DFT results

Formula	Space group	Functional	TASK-calculated energy separation between the lowest direct gap and the fundamental gap [eV]
spinel magnesium gallate	Fd-3m	TASK	0.00
cubic boron arsenide	F-43m	TASK	1.89
MgBe<sub>2</sub>N<sub>2</sub>	P-3m1	TASK	1.36
TiGeO<sub>4</sub>	Cmmm	TASK	0.00
YAg<sub>3</sub>Te<sub>3</sub>	R-3	TASK	0.00
Hg<sub>3</sub>SeS<sub>2</sub>	Cc	TASK	0.00
half-Heusler ZrIrAs	-	TASK	0.00
Na<sub>2</sub>MgTe<sub>2</sub>	Ibam	TASK	0.00
Ta<sub>3</sub>N<sub>5</sub> (tantalum(V) nitride)	Cmcm	TASK	0.23
zircon-type ZrSiO<sub>4</sub>	-	TASK	0.20
CaMg<sub>2</sub>N<sub>2</sub> (calcium magnesium nitride)	P-3m1	TASK	0.14
Ag3PS4	Pmn21	TASK	0.00
AsO<sub>2</sub> (arsenic dioxide)	Pnma	TASK	0.17
pseudobrookite-type aluminum titanate	-	TASK	0.23
orthorhombic Y<sub>2</sub>TiO<sub>5</sub>	Pnma	TASK	0.18
BaTi<sub>4</sub>O<sub>9</sub> (barium tetratitanate)	Pmmn	TASK	0.23
Cu<sub>2</sub>MgSiSe<sub>4</sub>	I-42m	TASK	0.00
chalcopyrite BeGeAs<sub>2</sub>	-	TASK	0.52
Mg7SiN6	Ibam	TASK	0.18
Na<sub>2</sub>CdTe<sub>2</sub>	Ibam	TASK	0.51
tetragonal zinc orthotitanate	-	TASK	0.00
Sr<sub>4</sub>Cu<sub>2</sub>O<sub>7</sub>	P2<sub>1</sub>/c	TASK	0.09
InAlO3	P63/mmc	TASK	0.29
Si2Se	Cmcm	TASK	0.00